First-principles data

## (001) ordered Ge0.5Si0.5O2 surface in P-421m, tetragonal, film 5.6 angstroms in thickness
PBEsol results
surface formation energy: 1.30 J m⁻²